Within SOGGA11, rhombohedral Al3Ga2N4As (No. 160) is found to have a density of electronic states g(E) within roughly 0.2 eV on either side of the Fermi level of 0.093 states/eV per atom. Within HSE06 hybrid DFT, tetragonal Ti3NbPd2 (No. 123) is found to have a density of electronic states g(E) within roughly 0.2 eV on either side of the Fermi level of 0.845 states/eV per atom. Within HISS, CoZn (Pm-3m) is found to have a density of electronic states g(E) within roughly 0.2 eV on either side of the Fermi level of 0.241 states/eV per atom and a spin polarization near E_F of -11.31 %. orthorhombic TiTaNi2Al4 (No. 25) (-1% [001] uniaxial strain) was studied in DFT (PBEsol), where its density of electronic states g(E) within roughly 0.2 eV on either side of the Fermi level equals 0.736 states/eV per atom, its strain energy equals 0.900 meV atom⁻¹ and its uniaxial stress (tension positive) equals -1.840 GPa. Within LAK, orthorhombic TiCoCuAl (No. 47) is found to have a density of electronic states g(E) within roughly 0.2 eV on either side of the Fermi level of 0.695 states/eV per atom and an average Fermi velocity of 3.399 10⁵ m/s. cubic ZrNi4Ag (No. 216) (biaxially strained by +2.4% in the (001) plane, cell otherwise fixed) was studied in MVS, where its density of electronic states g(E) within roughly 0.2 eV on either side of the Fermi level equals 0.721 states/eV per atom. Hf4NiAl (I422) was studied in r2SCAN meta-GGA, where its density of electronic states g(E) within roughly 0.2 eV on either side of the Fermi level equals 1.064 states/eV per atom, its VRH shear modulus G equals 25.25 GPa, its E_VRH equals 70.96 GPa, its second-order elastic constant C11 equals 172.9 GPa, its second-order elastic constant C12 equals 104.3 GPa and its second-order elastic constant C13 equals 107.8 GPa. Within optB88-vdW, trigonal VMo2 (No. 164) is found to have a density of electronic states g(E) within roughly 0.2 eV on either side of the Fermi level of 0.591 states/eV per atom and an average Fermi velocity of 6.179 10⁵ m/s. Cd4SSe2Te (R3m) was studied in DFT (PBEsol), where its density of electronic states g(E) within roughly 0.2 eV on either side of the Fermi level equals 0.186 states/eV per atom. BaSrAg4Ge2Si2 (Amm2) (+4.5% biaxial strain in the (001) plane, other dimensions held) was studied in DFT (PBEsol), where its density of electronic states g(E) within roughly 0.2 eV on either side of the Fermi level equals 0.361 states/eV per atom, its strain energy equals 37.92 meV atom⁻¹ and its mean in-plane stress (negative in compression) equals 5.772 GPa. Within HISS, orthorhombic Cu2GeTe3 (No. 44) is found to have a density of electronic states g(E) within roughly 0.2 eV on either side of the Fermi level of 0.044 states/eV per atom. trigonal Rh2CuAl2 (No. 156) was studied in DFT-LDA, where its density of electronic states g(E) within roughly 0.2 eV on either side of the Fermi level equals 0.363 states/eV per atom. hexagonal ordered Hf0.5Ti0.5Pd2Al (No. 187) was studied in BEEF-vdW, where its density of electronic states g(E) within roughly 0.2 eV on either side of the Fermi level equals 0.725 states/eV per atom. tetragonal CaRu2GeAs (No. 107) (ε_biax = +0.5% in the (100) plane) was studied in r²SCAN+SOC, where its density of electronic states g(E) within roughly 0.2 eV on either side of the Fermi level equals 0.518 states/eV per atom, its strain energy equals 0.557 meV atom⁻¹ and its mean in-plane stress (negative in compression) equals 0.981 GPa. Within HSE06 hybrid DFT, Cu3Sn (P63/mmc) (-1% biaxial strain in the (0001) plane) (remark: doubtful) is found to have a density of electronic states g(E) within roughly 0.2 eV on either side of the Fermi level of 0.182 states/eV per atom and a strain energy of 1.733 meV atom⁻¹. Within SCAN, ScPt2In (Fm-3m) is found to have a density of electronic states g(E) within roughly 0.2 eV on either side of the Fermi level of 0.422 states/eV per atom and an average Fermi velocity of 8.220 10⁵ m/s. tetragonal MoVIr2 (No. 123) (in the unit cell of NbVIr2) was studied in optB88-vdW, where its density of electronic states g(E) within roughly 0.2 eV on either side of the Fermi level equals 0.955 states/eV per atom and its average Fermi velocity equals 4.084 10⁵ m/s. Within optB88-vdW, orthorhombic ScRuGa (No. 74) is found to have a density of electronic states g(E) within roughly 0.2 eV on either side of the Fermi level of 0.694 states/eV per atom. Within rMS-RPBEl, orthorhombic YScPdAg (No. 38) is found to have a density of electronic states g(E) within roughly 0.2 eV on either side of the Fermi level of 0.652 states/eV per atom and an average Fermi velocity of 3.970 10⁵ m/s. tetragonal BaCuGe3 (No. 107) (in the unit cell of BaAuGe3) was studied in r2SCAN meta-GGA, where its density of electronic states g(E) within roughly 0.2 eV on either side of the Fermi level equals 0.257 states/eV per atom. Within LDA (VWN), hexagonal CaPt3B (No. 187) is found to have a density of electronic states g(E) within roughly 0.2 eV on either side of the Fermi level of 0.150 states/eV per atom. tetragonal TiPtAu (No. 107) was studied in HSE06 hybrid DFT, where its density of electronic states g(E) within roughly 0.2 eV on either side of the Fermi level equals 0.299 states/eV per atom and its average Fermi velocity equals 5.773 10⁵ m/s. Within HISS, rhombohedral TiV2TaC4 (No. 160) is found to have a density of electronic states g(E) within roughly 0.2 eV on either side of the Fermi level of 0.287 states/eV per atom. Within LDA+SOC, NbMn4In (F-43m) is found to have a density of electronic states g(E) within roughly 0.2 eV on either side of the Fermi level of 1.737 states/eV per atom, a highest spin moment of any atom of 1.827 μ_B and a maximum absolute m_orb over all atomic sites of 0.024 μ_B. Within DFT (PBEsol), hexagonal Ni2P is found to have a density of electronic states g(E) within roughly 0.2 eV on either side of the Fermi level of 0.604 states/eV per atom. rhombohedral Au2CuZn4 (No. 166) was studied in MS-B86bl, where its density of electronic states g(E) within roughly 0.2 eV on either side of the Fermi level equals 0.272 states/eV per atom. cubic WO2 (No. 225) (biaxially strained by +1% in the (001) plane, cell otherwise fixed) was studied in HSE06 hybrid DFT, where its density of electronic states g(E) within roughly 0.2 eV on either side of the Fermi level equals 0.626 states/eV per atom, its average Fermi velocity equals 2.066 10⁵ m/s, its strain energy equals -19.68 meV atom⁻¹ and its mean in-plane stress (negative in compression) equals -1.799 GPa. Within HSE06 hybrid DFT, orthorhombic IrRuCu2Al4 (No. 35) is found to have a density of electronic states g(E) within roughly 0.2 eV on either side of the Fermi level of 0.280 states/eV per atom. trigonal In2Se (No. 164) (ε_biax = -0.5% in the (11-20) plane) was studied in TM, where its density of electronic states g(E) within roughly 0.2 eV on either side of the Fermi level equals 0.327 states/eV per atom and its average Fermi velocity equals 9.557 10⁵ m/s. Within DFT-LDA, orthorhombic SnTe (No. 63) is found to have a density of electronic states g(E) within roughly 0.2 eV on either side of the Fermi level of 0.197 states/eV per atom and an average Fermi velocity of 5.920 10⁵ m/s. Within r²SCAN+SOC, orthorhombic PtSi (+6.75% shear deformation between [010] and [100]) is found to have a density of electronic states g(E) within roughly 0.2 eV on either side of the Fermi level of 0.241 states/eV per atom, a strain energy of 10.99 meV atom⁻¹ and a shearing stress of 3.321 GPa. Within DFT (PBEsol), Ru2GaAl (Fm-3m) (on the lattice of Co2GaAl) is found to have a density of electronic states g(E) within roughly 0.2 eV on either side of the Fermi level of 0.658 states/eV per atom, an average Fermi velocity of 5.967 10⁵ m/s, a ħω_p (directional average) of 8.090 eV and a directionally averaged resistivity–mean free path product of 5.408 10⁻¹⁶ Ω m².